Relaxed structures from a DFT study of Ge on Al's site at the threading edge (a-type) dislocation in AlN (P63mc)

They can include metastable forms and reference structures, such as a clean host or a free molecule. Learned potentials proposed many of the starting structures, and made any amorphous part.

The defect in the dipole's cell (Al339GeN340, net moment 1 μB), relaxed in r2SCAN:
680
Lattice="26.4386 0 -0.0002 1.6211 26.9622 -0.0001 0 0 9.9566" pbc="T T T"
Al 19.982 21.883 0.052
N 8.997 9.064 1.822
N 22.24 16.198 1.827
N 23.622 18.989 1.837
N 22.156 0.149 1.9
N 18.895 0.192 1.903
N 25.448 0.23 1.898
N 2.341 0.411 1.898
N 15.56 0.396 1.902
N 5.665 0.591 1.899
N 12.242 0.589 1.902
N 8.955 0.675 1.901
N 20.547 2.823 1.896
N 23.779 2.821 1.896
N 0.609 2.917 1.896
N 17.302 2.913 1.9
N 3.926 3.09 1.898
N 13.994 3.101 1.901
N 7.288 3.303 1.901
N 10.639 3.315 1.903
N 18.995 5.529 1.894
N 22.172 5.478 1.892
N 25.357 5.509 1.892
N 2.142 5.628 1.897
N 15.789 5.657 1.9
N 5.436 5.845 1.905
N 12.501 5.883 1.908
N 8.98 6.251 1.933
N 20.659 8.194 1.883
N 23.722 8.175 1.882
N 17.621 8.306 1.884
N 26.778 8.257 1.883
N 3.343 8.441 1.88
N 14.64 8.497 1.882
N 6.227 8.729 1.858
N 11.774 8.777 1.857
N 22.204 10.88 1.873
N 25.192 10.917 1.873
N 19.226 10.978 1.876
N 1.702 11.096 1.876
N 16.296 11.181 1.88
N 4.606 11.35 1.872
N 13.392 11.406 1.872
N 7.498 11.613 1.858
N 10.493 11.632 1.858
N 20.742 13.626 1.865
N 23.696 13.569 1.859
N 26.616 13.747 1.87
N 17.844 13.875 1.879
N 3.08 14.002 1.875
N 14.924 14.074 1.876
N 6.003 14.225 1.871
N 8.997 14.311 1.869
N 11.993 14.256 1.871
N 25.116 16.372 1.855
N 19.393 16.566 1.88
N 1.556 16.659 1.874
N 16.458 16.753 1.877
N 4.492 16.866 1.876
N 13.505 16.911 1.878
N 7.485 16.979 1.876
N 10.504 16.992 1.877
N 21.061 19.224 1.886
N 26.39 19.302 1.864
N 18.083 19.413 1.875
N 2.892 19.499 1.877
N 5.917 19.625 1.881
N 15.089 19.562 1.883
N 8.981 19.679 1.882
N 12.048 19.657 1.883
N 24.041 21.796 1.895
N 20.012 21.976 1.894
N 27.385 22.032 1.894
N 4.176 22.206 1.891
N 16.852 22.155 1.898
N 7.367 22.31 1.89
N 10.535 22.338 1.891
N 13.692 22.284 1.893
N 22.167 24.406 1.9
N 25.455 24.502 1.897
N 2.39 24.707 1.896
N 18.73 24.671 1.903
N 5.689 24.876 1.895
N 15.426 24.853 1.9
N 8.944 24.973 1.896
N 12.176 24.966 1.897
Al 22.246 17.913 2.436
Al 22.572 20.456 2.431
Al 18.42 21.186 2.447
Al 18.909 2.013 2.475
Al 22.158 1.967 2.475
Al 25.43 2.042 2.474
Al 2.302 2.205 2.477
Al 15.609 2.191 2.478
Al 5.639 2.393 2.477
Al 12.284 2.393 2.478
Al 8.965 2.488 2.478
Al 20.57 4.627 2.477
Al 23.769 4.625 2.477
Al 0.554 4.714 2.478
Al 17.365 4.716 2.479
Al 3.828 4.878 2.481
Al 14.103 4.893 2.482
Al 7.183 5.091 2.503
Al 10.743 5.11 2.499
Al 19.103 7.328 2.481
Al 22.184 7.276 2.479
Al 25.275 7.307 2.48
Al 1.909 7.421 2.483
Al 16.056 7.454 2.483
Al 4.915 7.612 2.485
Al 13.075 7.649 2.486
Al 7.754 7.92 2.49
Al 10.265 7.955 2.497
Al 20.688 9.988 2.478
Al 23.707 9.966 2.477
Al 26.717 10.05 2.478
Al 17.7 10.106 2.48
Al 3.237 10.238 2.478
Al 14.765 10.301 2.478
Al 6.141 10.507 2.474
Al 11.868 10.551 2.475
Al 9.002 10.763 2.474
Al 22.204 12.66 2.472
Al 25.198 12.696 2.473
Al 19.23 12.767 2.476
Al 1.7 12.888 2.475
Al 16.321 12.988 2.476
Al 4.608 13.139 2.475
Al 13.406 13.195 2.476
Al 7.52 13.364 2.478
Al 10.484 13.382 2.478
Al 23.713 15.325 2.466
Al 20.727 15.396 2.469
Al 26.629 15.529 2.471
Al 17.865 15.685 2.473
Al 3.084 15.794 2.475
Al 14.938 15.869 2.476
Al 6.017 15.999 2.478
Al 11.987 16.03 2.478
Al 9 16.08 2.478
Al 25.081 18.138 2.458
Al 1.482 18.449 2.474
Al 19.511 18.394 2.462
Al 16.548 18.549 2.473
Al 4.44 18.649 2.476
Al 13.547 18.696 2.477
Al 7.464 18.758 2.477
Al 10.511 18.772 2.477
Al 25.866 21.015 2.463
Al 2.628 21.265 2.469
Al 15.24 21.345 2.472
Al 5.805 21.405 2.473
Al 12.101 21.441 2.475
Al 8.961 21.463 2.475
Ge 23.835 23.576 2.465
Al 20.312 23.665 2.46
Al 27.239 23.798 2.477
Al 17.025 23.933 2.469
Al 4.089 23.987 2.473
Al 7.34 24.098 2.474
Al 10.558 24.127 2.475
Al 13.773 24.072 2.475
Al 22.139 26.274 2.475
Al 25.436 26.341 2.477
Al 2.341 26.498 2.475
Al 18.797 26.452 2.473
Al 15.481 26.645 2.476
Al 5.661 26.669 2.475
Al 8.947 26.771 2.475
Al 12.203 26.765 2.476
N 7.72 7.835 4.344
N 10.294 7.854 4.346
N 9.004 10.732 4.331
N 23.723 15.297 4.341
N 20.708 15.359 4.348
N 22.229 17.857 4.301
N 25.085 18.109 4.325
N 18.908 2.033 4.387
N 22.16 1.975 4.387
N 25.432 2.064 4.384
N 2.302 2.234 4.386
N 15.608 2.22 4.389
N 5.642 2.42 4.391
N 12.28 2.42 4.394
N 8.965 2.511 4.393
N 20.574 4.635 4.382
N 23.769 4.635 4.381
N 0.551 4.731 4.382
N 17.369 4.729 4.384
N 3.823 4.9 4.386
N 14.108 4.912 4.389
N 7.2 5.126 4.394
N 10.731 5.139 4.396
N 19.109 7.322 4.373
N 22.185 7.274 4.372
N 25.272 7.305 4.372
N 1.897 7.414 4.37
N 16.071 7.441 4.372
N 4.885 7.588 4.364
N 13.108 7.621 4.366
N 20.685 9.974 4.366
N 23.71 9.956 4.365
N 26.724 10.035 4.365
N 17.694 10.086 4.368
N 3.245 10.218 4.366
N 14.761 10.277 4.368
N 6.146 10.48 4.356
N 11.864 10.519 4.356
N 22.203 12.641 4.357
N 19.213 12.74 4.361
N 25.212 12.677 4.357
N 1.717 12.867 4.363
N 16.307 12.962 4.367
N 4.624 13.118 4.363
N 13.392 13.171 4.364
N 7.53 13.344 4.353
N 10.477 13.361 4.354
N 26.646 15.508 4.355
N 17.851 15.657 4.365
N 3.098 15.776 4.365
N 14.926 15.848 4.367
N 6.026 15.985 4.363
N 11.979 16.015 4.364
N 8.999 16.069 4.362
N 1.475 18.436 4.364
N 19.493 18.356 4.362
N 16.544 18.533 4.37
N 4.436 18.642 4.37
N 13.543 18.687 4.372
N 7.462 18.755 4.371
N 10.508 18.768 4.371
N 22.635 20.547 4.364
N 25.824 21.045 4.381
N 18.387 21.183 4.368
N 2.609 21.278 4.383
N 15.239 21.348 4.38
N 5.797 21.415 4.38
N 12.101 21.447 4.38
N 8.957 21.471 4.379
N 23.835 23.601 4.372
N 20.356 23.759 4.379
N 27.213 23.836 4.384
N 4.082 24.011 4.385
N 17.03 23.962 4.39
N 7.338 24.117 4.384
N 10.558 24.143 4.384
N 13.774 24.09 4.386
N 22.133 26.272 4.392
N 25.443 26.34 4.387
N 2.339 26.527 4.387
N 18.798 26.493 4.389
N 5.662 26.696 4.387
N 15.48 26.674 4.391
N 8.947 26.794 4.388
N 12.202 26.787 4.389
Al 5.427 5.856 4.941
Al 12.517 5.891 4.941
Al 8.992 6.311 4.863
Al 9 9.006 4.944
Al 23.565 18.917 4.926
Al 18.875 0.233 4.966
Al 22.154 0.173 4.968
Al 25.463 0.273 4.964
Al 2.35 0.445 4.965
Al 15.551 0.427 4.969
Al 5.67 0.617 4.963
Al 12.24 0.611 4.965
Al 8.958 0.694 4.963
Al 20.545 2.845 4.965
Al 23.78 2.846 4.963
Al 0.613 2.948 4.962
Al 17.296 2.94 4.963
Al 3.929 3.12 4.961
Al 13.993 3.126 4.962
Al 7.29 3.332 4.955
Al 10.64 3.339 4.956
Al 18.998 5.54 4.962
Al 22.172 5.491 4.963
Al 25.355 5.524 4.962
Al 2.135 5.644 4.958
Al 15.798 5.668 4.958
Al 20.659 8.193 4.965
Al 23.721 8.176 4.965
Al 17.623 8.299 4.966
Al 26.776 8.254 4.965
Al 3.339 8.429 4.965
Al 14.648 8.481 4.966
Al 6.231 8.697 4.957
Al 11.771 8.739 4.958
Al 22.201 10.872 4.966
Al 25.198 10.907 4.966
Al 19.218 10.964 4.966
Al 1.713 11.079 4.965
Al 16.287 11.163 4.965
Al 4.62 11.329 4.963
Al 13.383 11.383 4.965
Al 7.513 11.585 4.962
Al 10.485 11.603 4.963
Al 20.729 13.606 4.965
Al 23.7 13.552 4.964
Al 26.629 13.729 4.963
Al 17.831 13.854 4.963
Al 3.097 13.98 4.964
Al 14.912 14.053 4.966
Al 6.019 14.205 4.965
Al 11.983 14.236 4.966
Al 9 14.295 4.964
Al 22.231 16.174 4.96
Al 25.116 16.35 4.958
Al 19.386 16.536 4.958
Al 1.563 16.636 4.964
Al 16.454 16.734 4.968
Al 4.5 16.849 4.968
Al 13.5 16.895 4.969
Al 7.49 16.967 4.967
Al 10.504 16.981 4.968
Al 21.076 19.115 4.994
Al 26.351 19.268 4.97
Al 18.099 19.393 4.978
Al 2.876 19.485 4.971
Al 15.097 19.55 4.972
Al 5.913 19.62 4.97
Al 8.982 19.676 4.969
Al 12.051 19.651 4.97
Al 24.035 21.737 4.951
Al 27.375 22.038 4.965
Al 4.173 22.216 4.967
Al 16.849 22.163 4.973
Al 7.368 22.32 4.967
Al 10.539 22.344 4.968
Al 13.698 22.288 4.969
Al 22.08 24.454 4.98
Al 25.514 24.545 4.974
Al 2.402 24.736 4.968
Al 18.706 24.714 4.983
Al 5.695 24.899 4.966
Al 15.425 24.872 4.97
Al 8.948 24.99 4.966
Al 12.179 24.981 4.967
Al 19.864 22.094 5.054
N 6.227 8.729 6.836
N 11.774 8.777 6.836
N 8.997 9.064 6.8
N 7.498 11.613 6.837
N 10.493 11.632 6.837
N 20.741 13.626 6.842
N 23.695 13.57 6.839
N 26.617 13.746 6.848
N 6.003 14.225 6.849
N 8.997 14.311 6.848
N 11.993 14.256 6.85
N 22.236 16.202 6.817
N 25.119 16.367 6.832
N 23.621 18.947 6.781
N 26.386 19.303 6.849
N 19.972 21.993 6.831
N 22.154 0.145 6.88
N 18.888 0.2 6.882
N 25.453 0.24 6.877
N 2.343 0.413 6.876
N 15.559 0.397 6.881
N 5.665 0.591 6.877
N 12.242 0.589 6.88
N 8.955 0.675 6.88
N 20.547 2.824 6.875
N 23.778 2.821 6.875
N 0.609 2.92 6.875
N 17.301 2.915 6.878
N 3.927 3.091 6.876
N 13.994 3.102 6.88
N 7.288 3.303 6.88
N 10.639 3.316 6.882
N 18.995 5.529 6.872
N 22.172 5.478 6.87
N 25.357 5.51 6.871
N 2.142 5.629 6.875
N 15.789 5.658 6.878
N 5.436 5.845 6.883
N 12.501 5.883 6.886
N 8.98 6.251 6.911
N 20.659 8.194 6.862
N 23.722 8.176 6.861
N 17.621 8.306 6.863
N 26.778 8.257 6.861
N 3.343 8.441 6.858
N 14.64 8.497 6.86
N 22.203 10.881 6.851
N 25.192 10.918 6.852
N 19.226 10.978 6.854
N 1.702 11.095 6.854
N 16.296 11.182 6.858
N 4.606 11.35 6.851
N 13.392 11.406 6.851
N 17.844 13.876 6.856
N 3.08 14.002 6.854
N 14.924 14.074 6.855
N 19.391 16.566 6.85
N 1.556 16.659 6.853
N 16.457 16.753 6.856
N 4.492 16.867 6.854
N 13.505 16.911 6.856
N 7.485 16.979 6.855
N 10.504 16.992 6.855
N 21.055 19.229 6.857
N 18.079 19.412 6.853
N 2.891 19.5 6.856
N 5.917 19.625 6.859
N 15.088 19.562 6.86
N 8.981 19.679 6.861
N 12.048 19.656 6.861
N 24.071 21.781 6.85
N 27.389 22.035 6.866
N 4.177 22.206 6.868
N 16.845 22.155 6.864
N 7.367 22.311 6.868
N 10.535 22.338 6.868
N 13.691 22.284 6.868
N 22.126 24.405 6.887
N 25.486 24.507 6.877
N 2.395 24.709 6.875
N 18.725 24.674 6.888
N 5.69 24.876 6.874
N 15.424 24.853 6.877
N 8.944 24.973 6.874
N 12.175 24.966 6.875
Al 23.712 15.327 7.447
Al 22.237 17.921 7.438
Al 25.081 18.131 7.442
Al 22.714 20.463 7.429
Al 25.856 21.034 7.433
Al 18.399 21.185 7.448
Al 2.626 21.268 7.445
Al 23.841 23.573 7.439
Al 27.225 23.81 7.448
Al 25.443 26.323 7.448
Al 18.908 2.013 7.456
Al 22.157 1.961 7.454
Al 25.431 2.044 7.454
Al 2.302 2.206 7.455
Al 15.61 2.192 7.458
Al 5.639 2.393 7.455
Al 12.283 2.393 7.457
Al 8.965 2.488 7.456
Al 20.571 4.626 7.456
Al 23.768 4.624 7.455
Al 0.554 4.716 7.457
Al 17.364 4.717 7.457
Al 3.828 4.879 7.459
Al 14.103 4.893 7.461
Al 7.183 5.091 7.481
Al 10.743 5.11 7.478
Al 19.103 7.329 7.459
Al 22.184 7.277 7.457
Al 25.275 7.307 7.458
Al 1.909 7.421 7.461
Al 16.056 7.455 7.462
Al 4.915 7.612 7.463
Al 13.075 7.649 7.464
Al 7.753 7.92 7.468
Al 10.265 7.955 7.475
Al 20.688 9.988 7.456
Al 23.707 9.967 7.456
Al 17.7 10.106 7.458
Al 26.717 10.05 7.457
Al 3.238 10.238 7.457
Al 14.765 10.302 7.457
Al 6.141 10.507 7.453
Al 11.868 10.551 7.454
Al 9.002 10.763 7.452
Al 22.203 12.66 7.451
Al 25.198 12.697 7.453
Al 19.229 12.767 7.455
Al 1.7 12.888 7.454
Al 16.321 12.988 7.454
Al 4.608 13.139 7.454
Al 13.406 13.195 7.455
Al 7.52 13.364 7.456
Al 10.484 13.382 7.457
Al 20.722 15.396 7.451
Al 26.631 15.527 7.45
Al 17.864 15.685 7.454
Al 3.085 15.795 7.454
Al 14.938 15.869 7.455
Al 6.017 15.999 7.456
Al 11.987 16.03 7.457
Al 8.999 16.08 7.457
Al 19.501 18.391 7.461
Al 1.481 18.451 7.453
Al 16.544 18.547 7.457
Al 4.439 18.649 7.455
Al 13.546 18.696 7.456
Al 7.464 18.758 7.455
Al 10.511 18.772 7.456
Al 15.236 21.346 7.453
Al 5.805 21.405 7.451
Al 12.1 21.442 7.453
Al 8.96 21.463 7.453
Al 20.338 23.667 7.464
Al 17.021 23.931 7.453
Al 4.088 23.988 7.451
Al 7.34 24.098 7.452
Al 10.558 24.127 7.453
Al 13.772 24.071 7.453
Al 22.129 26.25 7.451
Al 2.341 26.499 7.452
Al 18.797 26.452 7.462
Al 15.481 26.645 7.456
Al 5.662 26.669 7.453
Al 8.947 26.772 7.453
Al 12.203 26.765 7.454
N 25.272 7.306 9.35
N 1.896 7.414 9.348
N 4.884 7.589 9.342
N 13.108 7.619 9.344
N 7.72 7.835 9.322
N 10.293 7.854 9.325
N 20.686 9.975 9.344
N 23.709 9.957 9.344
N 26.722 10.037 9.344
N 17.694 10.085 9.346
N 3.244 10.219 9.344
N 14.761 10.276 9.346
N 6.146 10.48 9.334
N 11.864 10.518 9.334
N 9.003 10.732 9.309
N 22.202 12.644 9.336
N 19.214 12.741 9.34
N 25.208 12.683 9.336
N 1.716 12.867 9.342
N 16.306 12.959 9.346
N 4.623 13.118 9.341
N 13.391 13.17 9.342
N 7.53 13.344 9.332
N 10.477 13.361 9.332
N 23.712 15.314 9.32
N 20.704 15.363 9.326
N 26.643 15.509 9.334
N 17.845 15.649 9.345
N 3.097 15.775 9.343
N 14.923 15.846 9.346
N 6.025 15.984 9.341
N 11.977 16.015 9.343
N 8.999 16.068 9.341
N 22.186 17.913 9.298
N 25.076 18.111 9.313
N 19.456 18.325 9.342
N 1.476 18.435 9.342
N 4.437 18.642 9.348
N 7.461 18.755 9.349
N 10.506 18.768 9.349
N 22.829 20.553 9.314
N 18.315 21.19 9.349
N 18.908 2.026 9.368
N 22.159 1.974 9.366
N 25.432 2.065 9.364
N 2.303 2.235 9.365
N 15.612 2.212 9.369
N 5.642 2.42 9.37
N 12.28 2.419 9.372
N 8.965 2.512 9.371
N 20.573 4.633 9.36
N 23.769 4.634 9.359
N 0.551 4.731 9.36
N 17.369 4.727 9.363
N 3.823 4.9 9.365
N 14.11 4.91 9.368
N 7.201 5.126 9.372
N 10.732 5.138 9.375
N 19.109 7.322 9.351
N 22.185 7.274 9.351
N 16.072 7.44 9.35
N 16.526 18.529 9.35
N 13.536 18.687 9.35
N 25.872 21.06 9.365
N 2.621 21.281 9.362
N 5.8 21.415 9.358
N 12.095 21.448 9.358
N 15.221 21.352 9.361
N 8.956 21.471 9.357
N 23.856 23.606 9.362
N 20.374 23.688 9.382
N 27.216 23.844 9.369
N 4.083 24.013 9.364
N 17.022 23.962 9.371
N 7.338 24.118 9.362
N 10.557 24.144 9.363
N 13.771 24.091 9.365
N 22.132 26.259 9.374
N 25.446 26.344 9.367
N 2.341 26.53 9.365
N 18.805 26.466 9.375
N 5.662 26.697 9.366
N 15.479 26.673 9.369
N 8.947 26.795 9.366
N 12.201 26.788 9.367
Al 8.992 6.311 9.842
Al 18.879 0.217 9.94
Al 22.152 0.168 9.936
Al 25.46 0.271 9.937
Al 2.349 0.446 9.942
Al 15.558 0.413 9.945
Al 5.67 0.617 9.942
Al 12.241 0.61 9.943
Al 8.958 0.695 9.941
Al 20.544 2.841 9.941
Al 23.779 2.844 9.94
Al 0.613 2.948 9.94
Al 17.298 2.935 9.941
Al 3.929 3.12 9.939
Al 13.995 3.122 9.94
Al 7.291 3.333 9.933
Al 10.64 3.339 9.934
Al 18.998 5.539 9.94
Al 22.172 5.49 9.941
Al 25.354 5.524 9.939
Al 2.135 5.644 9.936
Al 15.799 5.667 9.936
Al 5.427 5.856 9.92
Al 12.518 5.89 9.919
Al 20.659 8.193 9.943
Al 23.721 8.177 9.943
Al 17.624 8.299 9.944
Al 26.775 8.255 9.943
Al 3.339 8.429 9.944
Al 14.648 8.48 9.944
Al 6.231 8.697 9.935
Al 11.771 8.739 9.936
Al 9 9.006 9.922
Al 22.201 10.874 9.944
Al 25.196 10.911 9.944
Al 19.218 10.965 9.945
Al 1.712 11.08 9.944
Al 16.287 11.161 9.943
Al 4.62 11.329 9.942
Al 13.382 11.382 9.943
Al 7.513 11.585 9.94
Al 10.485 11.603 9.941
Al 20.729 13.612 9.943
Al 23.695 13.564 9.941
Al 26.628 13.73 9.942
Al 17.83 13.852 9.941
Al 3.096 13.98 9.942
Al 14.912 14.052 9.944
Al 6.019 14.204 9.944
Al 11.982 14.236 9.944
Al 8.999 14.295 9.943
Al 22.216 16.211 9.927
Al 25.114 16.354 9.937
Al 19.379 16.539 9.939
Al 1.561 16.636 9.941
Al 16.452 16.733 9.944
Al 4.5 16.849 9.946
Al 13.499 16.895 9.947
Al 7.489 16.967 9.946
Al 10.503 16.981 9.946
Al 23.556 18.936 9.925
Al 21.009 19.267 9.925
Al 26.351 19.275 9.938
Al 18.087 19.399 9.944
Al 2.877 19.485 9.948
Al 5.913 19.62 9.948
Al 15.089 19.553 9.949
Al 8.981 19.676 9.947
Al 12.048 19.652 9.948
Al 24.099 21.771 9.894
Al 27.394 22.045 9.941
Al 4.178 22.217 9.945
Al 7.368 22.32 9.946
Al 10.536 22.345 9.946
Al 13.691 22.29 9.948
Al 22.118 24.411 9.902
Al 25.485 24.534 9.904
Al 2.4 24.739 9.941
Al 18.735 24.657 9.949
Al 5.695 24.9 9.944
Al 15.426 24.871 9.947
Al 8.947 24.991 9.944
Al 12.177 24.982 9.945
Al 16.839 22.164 9.954
